First-principles data

formula & space group & theory & average volume per atom [Å³/atom] \\
\hline
ordered Hf0.5Ti0.5Nb4 & Cmmm & DFT (r2SCAN) & 18.3 \\